Computed values

With HSE06, we obtain for Zr on In's site next to a vacancy of In in bixbyite In2O3 (space group Ia-3) (charge -1, spin 1/2, on the In site with 6 O at a mean 2.18 Å and the In site with 6 O at a mean 2.19 Å, about C1 symmetry, nucleus: In with 6 O at 2.10 to 2.27 Å, 2.22 Å from the atom with the most spin) (remark: this charge is never the stable one; the sign means little, as η is near 1) an e²Qq/h of ¹¹⁵In of 193 MHz and an asymmetry parameter of the electric-field-gradient (EFG) tensor of 0.98.
With HSE06, we obtain for the v_Ga-W_In associate in IGZO (space group P2/m) (Ga and Zn ordered in rows, charge -1, spin 1/2, on the In site with 6 O at a mean 2.19 Å, about C1 symmetry, nucleus: In with 6 O at 2.13 to 2.31 Å, 3.34 Å from the atom with the most spin) (remark: sensitive to the k-mesh) an e²Qq/h of ¹¹⁵In of 249 MHz, an asymmetry parameter of the electric-field-gradient (EFG) tensor of 0.51, a N↑ − N↓ in the atom's Voronoi cell of 0.015 electrons, a net s-electron spin within the atom's projector augmented-wave sphere of 0.012 electrons, a spin-up minus spin-down p occupation in the atom's PAW sphere of 0.005 electrons and an atomic d spin population ρd (PAW sphere) of 0.001 electrons.
Calculations on the In_Ga-Fe_Ga associate in beta-gallium oxide (charge 0, spin 5/2, on the Ga site with 6 O at a mean 2.00 Å and the Ga site with 6 O at a mean 2.00 Å, about C1 symmetry, nucleus: In with 6 O at 2.08 to 2.19 Å, part of the defect, 3.1 Å from the atom with the most spin) with DD-PBE0 on HSE06 geometries yield an e²Qq/h of ¹¹⁵In of 104 MHz and a N↑ − N↓ in the atom's Voronoi cell of 0.002 electrons.
Calculations on Ag on Zn's site next to In on Zn's site in wurtzite ZnO (space group P63mc) (charge +1, spin 1/2, about C1 symmetry, nucleus: In with 4 O at 2.01 to 2.06 Å, part of the defect, 3.55 Å from the atom with the most spin) with PBEsol on HSE06 geometries yield an e²Qq/h of ¹¹⁵In of -89.6 MHz and a N↑ − N↓ in the atom's Voronoi cell of 0.000 electrons.